DFT results

cubic AsGa, interstitial nitrogen, charge -1, no free-carrier scattering, 1e20 defects/cm³; r²SCAN + T-matrix and Boltzmann transport (remark: this method missed its lab check on dopants that give free carriers; the defect's scattering is probably a little low; rough, as an atom is too loosely held to be harmonic); lattice thermal conductivity at 300 K with defect scattering from force-constant changes only (defect mass neglected) 18.5 W/(m K)
TiN(001)/a-Al2O3/TiN(001) stack, Al atom (bonded to 5 O at 1.80 to 2.06 Å and 1 N at 2.06 Å; 2.1 Å into the amorphous Al2O3 from the electrode's outer plane) in a stack; LAK ΔSCF on r²SCAN geometries (remark: atoms' shifts narrowly missed their lab check; one small model of the interface; the stack has a lower, rebuilt form; the shift's zero is unsure by a few tenths of an eV; the frozen core made Al's shifts 12% off in test molecules); Al 2p core-level shift with respect to the mean binding energy in a-Al2O3 3–5.5 Å from the metal -0.98 eV
NiAl in Pm-3m, Si on Al's site; optB86b-vdW on r²SCAN geometries (remark: not checked against measurements); solution energy of Si relative to bulk Si and bulk Al 0.38 eV
gas-phase protolysis Rh(C2H4)2Cp + CH3OH → Rh(C2H4)2(CH3O) + CpH; transition-state theory with Eckart tunneling on r²SCAN-D4//ωB97X-D3(BJ) (remark: the same calculation in ωB97M-V missed its lab check on rates); log10 of the bimolecular rate constant in cm³/(molecule·s) at 100 °C (high-pressure limit) -30.3; log10 of the bimolecular rate constant in cm³/(molecule·s) at 200 °C (high-pressure limit) -26.6; log10 of the bimolecular rate constant in cm³/(molecule·s) at 300 °C (high-pressure limit) -24.6; log10 of the bimolecular rate constant in cm³/(molecule·s) at 400 °C (high-pressure limit) -23.1
CoSi2 in #225, cobalt-site tantalum; RPBE on r²SCAN geometries (remark: not checked against measurements); solution energy of Ta relative to bulk Ta and bulk Co 2.81 eV
loss of OH from WF2(OH) to give WF2 in the gas phase; ωB97M-V//ωB97X-D3(BJ) (remark: not checked against measurements; a ground state's spin is unsure); bond strength (BDE, 0 K) 4.16 eV
amorphous InGaZnO4, O atom (bonded to 2 Ga and 1 Zn; 3.63 Å from the defect) at an O vacancy holding one H (charge +1; as H on metal; the missing O was bonded to 1 In and 2 Zn; nearest metals Zn at 2.0 Å, In at 2.1 Å, Zn at 2.3 Å, Ga at 2.8 Å and Ga at 3.0 Å); r²SCAN (remark: not checked against measurements; a learned potential made the glass; without the cell's charged background, about 0.2 eV higher per unit of positive charge; with the core hole its sign may differ); initial-state chemical shift of the O 1s binding energy from its mean in the defect-free film 0.22 eV; defect-induced initial-state shift in the O 1s binding energy of the same atom 0.10 eV
reactant complex of the gas-phase protolysis Ni(tmeda)Cl2 + HCOOH → Ni(tmeda)(HCOO)Cl + HCl, triplet; tmeda: tetramethylethylenediamine; ωB97X-D3(BJ); r(Ni–Cl) of the scissile bond 2.30 angstrom; Mayer bond order of the Ni–Cl bond broken in the reaction 0.64; r(H–O) of the scissile bond 1.00 angstrom; Mayer bond order of the H–O bond broken in the reaction 0.85; r(Ni–O) for the bond made in the reaction 2.26 angstrom; MBO(Ni–O) for the bond formed during the reaction 0.21
the gas-phase dissociative electron attachment e⁻ + ZnMe(GeH3) → ZnMe + GeH3⁻; PBE0-D3(BJ)//ωB97X-D3(BJ) (remark: not checked against measurements); 0 K thermochemical limit for the reaction 1.28 eV
alpha-cristobalite SiO2 (101) surface bearing 4.9 F per square nanometre, reaction Si* + F* + SiI4(g) → SiI* + SiFI3(g) at a top Si atom (originally bonded to 3 O and 1 F), 1.63 nm² cell; RPBE//r²SCAN+rVV10 (remark: not checked against measurements); reaction energy for uptake of the ligand 0.28 eV
NiSi(010) surface in #62, MnP-type structure, axes b < a < c, 16.7 Å slab, relaxed in the 1×1 cell, cut between atomic planes 1.67 Å apart, with Ni and Si outermost on both sides, for the outermost Si atom; r²SCAN; atomic displacement along the outward surface normal from the bulk-truncated position -0.05 angstrom; in-plane displacement from the bulk position 0.09 angstrom; net Bader charge 0.38 e; d_min(Si-Ni) 2.251 angstrom
HexSH adsorbed on bare Mo(110), coverage 0.89 per nm², reacted: split into C6H13S (on Mo) and H (on Mo), 1 S-H bond opened; r²SCAN+rVV10 (remark: this method missed its lab check; other products may be lower); reaction energy for chemisorption from the gas, with reaction at the surface (negative = exothermic) -4.07 eV
diamond cubic Si in Fd-3m, Au on Si's site next to B on Si's site, charge +1, spin 1/2, about C3v symmetry, nucleus: Si with 4 Si at 2.35 to 2.36 Å, 5.74 Å from the atom with the most spin, mean of 3 alike; r²SCAN on HSE06 geometries (remark: sensitive to the k-mesh; the isotropic part lacks core polarization); Fermi-contact hyperfine coupling a for silicon-29 -6.54 MHz; A_dip(²⁹Si) (A∥ = A_iso + 2A_dip) -1.58 MHz
aqueous oxidation of the Si-Si bond of Si(OH)-Si at a corner of a ten-atom cage cut from silicon and capped with H, as on a (111) face (a cluster model of silicon) by peracetic acid, 3 further explicit waters, etchant at 1 mol/L, multistep oxidation; LC-ωPBE-D3(BJ)/SMD//B3LYP-D4 (remark: this method missed its lab check; the change with temperature is unreliable); log10 of the Eyring rate constant per bond (s⁻¹) at 80 °C and 1 M etchant -5.2
reaction Ru(chd)(CO)3* → Ru(CO)3* + chd* on Ru(0001) precovered with 7.5 NH per nm², 1.59 nm² cell, chd: 1,3-cyclohexadiene; RPBE//rev-vdW-DF2 (remark: only an estimate, as no saddle converged); transition-state energy relative to the gas-phase reactant 1.12 eV
(111)-cut slab of cubic ZrO2 (P-43m) with 5 cationic layers and vacuum on both sides, with 2 × (O replaced by 2 F) on each face per 45 Å² cell; r²SCAN+rVV10 (remark: not checked against measurements; the film left that phase as it relaxed, and what it became depends on the search); surface excess energy per unit area, averaged over the top and bottom surfaces and referenced to the crystal and free HF and H2O at 0 K -0.255 J/m2; relative energy (references: monoclinic P21/c bulk, free HF and free H2O, 0 K) 16.6 meV per cation; size of the vacuum-level shift from one face to the other 0.00 eV
Rh(cyclo[C(CHCH3)CHCHCHCH]) adsorbed on Rh(111) precovered with 3.0 I per nm², 1.01 nm² cell; optB88-vdW//rev-vdW-DF2 (remark: the same calculation in rev-vdW-DF2 missed its lab check on clean surfaces); reaction energy of formation from solid rhodium, gaseous CH4 and gaseous H2 6.35 eV; ΔΔE_ads vs. clean surface (positive = weaker binding) 0.09 eV
otherwise clean Ge(111)-2×2 with adatoms, reaction Cl* + H* → HCl(g) (recombinative desorption) at an adatom and the nearest rest atom (Ge-Cl and Ge-H), 1.66 nm² cell; transition-state theory on HSE06-D3(BJ)//r²SCAN+rVV10 (remark: r2SCAN+rVV10 missed its lab check on barriers; the products lie above the transition state); log10 k (k in s⁻¹) at 300 °C 1.9; log10 k (k in s⁻¹) at 400 °C 3.6; log10 k (k in s⁻¹) at 500 °C 4.9
carbon-doped oxide (SiCOH) with two CH3 for every three Si (amorphous Si27C18O45H54 model), one He atom, at one cell's lowest site, centred 3 Å from the nearest atom of the undisturbed glass, closest contact He to H 3.01 Å; r²SCAN+rVV10 (remark: not checked against measurements; the glass is a bond-switching model); solution energy (relative to the free gas, negative if bound) -0.04 eV; zero-point vibrational energy (ZPVE) correction to the solution energy 0.01 eV
zb-Al0.67Sc0.33N with 6.25% of the cations replaced by Ca and 2.08% of the N sites left vacant for charge compensation, stress-free, one quasi-random Al29Sc16Ca3N47 cell; HSE06 on r²SCAN+rVV10 geometries (remark: not checked against measurements); energy referenced to the wurtzite polymorph 140.4 meV per formula unit
gas-phase ion-pair formation e⁻ + APTES → Si(OEt)3⁻ + NH2CH2CH2CH2⁺ (rearranged) + e⁻, parent molecule: (3-aminopropyl)triethoxysilane; ωB97M-V//ωB97X-D3(BJ) (remark: not checked against measurements); 0 K thermochemical limit for the reaction 8.27 eV
reaction Rh(acac)(CO)2* → Rh(CO)2* + acac* on Al/Rh-terminated RhAl(110), acac: acetylacetonate; RPBE//rev-vdW-DF2 (remark: this method puts whole depositions too far uphill); Δ_rE for separately adsorbed species -0.79 eV
third intermediate in the aqueous cleavage of the Ge-O bond of GeCl2(OH)-OGeH3 (a cluster model of GeO2) by F⁻, 3 further explicit waters, etchant at 1 mol/L, associative path; at this point: adduct; ωB97M-V/SMD//B3LYP-D4; Wiberg bond order between the central Ge and the leaving O 0.39; IAO net charge q(Ge) of the central atom 1.49 e; leaving O atom charge (IAO) -0.78 e; Wiberg bond index (WBI) for the new Ge-F bond 0.50
amorphous multicomponent oxide with In, Ga and Zn cations in a mole ratio of 1:3:2, Zn atom (bonded to 4 O; 2.82 Å from the defect) at interstitial H (charge -1; as H on metal; nearest metals In at 1.8 Å, Ga at 2.7 Å, Ga at 2.7 Å, Zn at 2.8 Å and Zn at 2.9 Å); HSE06 on r²SCAN geometries (remark: such values missed their lab check; a learned potential made the glass; usually not the lowest form at this charge); ⁶⁷Zn NMR quadrupolar coupling parameter C_Q 21.6 MHz
cubic diamond (C), single vacancy, charge -2, spin 1, about C3v symmetry, nucleus: C with 3 C at 1.49 to 1.50 Å, with the most spin, mean of 3 alike; r²SCAN on HSE06 geometries; Voronoi spin population of the atom 0.520 electrons
antipolar orthorhombic (Pbca) ZrO2 with La on 3.12% of the cation sites and F on 1.56% of the anion sites, stress-free, one quasi-random Zr31LaO63F cell; r²SCAN+rVV10 (remark: not checked against measurements); energy difference from the polar Pca2_1 phase, E − E(Pca2_1) -13.0 meV per formula unit
Pb-doped, O-deficient tetragonal Hf0.5Zr0.5O2 (P42/nmc) with Pb on 9.38% of cation sites and compensating vacancies on 4.69% of O sites, stress-free, one quasi-random Zr15Hf14Pb3O61 cell; LDA (remark: not checked against measurements; the tetragonal cell is distorted, and is tetragonal only on average); smallest of the three pseudocubic lattice parameters 5.060 angstrom; intermediate pseudocubic lattice parameter 5.096 angstrom; max(a_pc, b_pc, c_pc) 5.143 angstrom
aqueous [Al(C6H6O7)(H2O)3]⁺ ion, octahedral, singlet, ligand bound by 1 alcohol OH and 2 carboxyl O, protonated at carboxyl O and coordinated alcohol O; ligand, in any protonation state: citrate; ωB97M-V/SMD//B3LYP-D4 with no outer waters; ε_HOMO -10.402 eV; LUMO level (possibly a diffuse orbital) 0.452 eV; ΔG_solv (implicit solvent) -474.5 kJ/mol; electric dipole moment with respect to the center of mass 21.43 D
a Si dangling bond (backed by two Si and one O) near the interface of SiO2 on Si(001), 1.2 Å into the Si from interface 1, total charge 0, reaction: Si• + H2 → Si-H + H; HSE06 + transition-state theory with a kT/h prefactor (remark: one path at one site in one model; the released atom ends up bonded, not free; this method missed its lab check); log10(k_forward [s⁻¹]), ZPE included, at 125 °C 3.8; log10(k_forward [s⁻¹]), ZPE included, at 400 °C 7.7; log10 k_r (s⁻¹, ZPE-corrected, T = 125 °C) -0.6; log10 k_r (s⁻¹, ZPE-corrected, T = 400 °C) 5.1
gaseous AlH(OH)⁺, singlet, cation of: hydrido(hydroxo)aluminium; ωB97X-D3(BJ); ZPVE 0.527 eV; harmonic frequency of the softest vibrational mode 234 cm^-1; highest normal-mode frequency (harmonic) 3986 cm^-1
amorphous Si3N4 surface with 4.3 NH2 nm⁻² and 4.3 NH nm⁻², 2,2,6,6-tetramethyl-3,5-heptanedione (enol) adsorbed, 2.33 nm² cell, gas at 10 Pa; transition-state theory on optB88-vdW//r²SCAN+rVV10 (remark: not checked against measurements; one patch of a glass that a learned potential made; the slab has a lower form); log10 θ_eq of the intact molecule at 250 °C, neglecting reactions -5.0
He–He pair (neutral atoms, isolated), lowest electronic state found, relative to the separate atoms; scalar-relativistic Hartree-Fock (remark: the same calculation in r2SCAN missed its lab check on noble gases' repulsion below 80 eV); potential energy of interaction with the atoms 0.6 Å apart 19.43 eV; potential energy of interaction with the atoms 0.7 Å apart 13.35 eV; potential energy of interaction with the atoms 0.8 Å apart 9.109 eV; potential energy of interaction with the atoms 0.9 Å apart 6.169 eV; potential energy of interaction with the atoms 1 Å apart 4.152 eV; potential energy of interaction with the atoms 1.1 Å apart 2.779 eV